formula	space group	theory	calculated electronic band gap [eV]
Ag9Cu8Ga21O36 (silver copper gallium oxide)	P-3m1, trigonal	DFT-PBEsol	0.0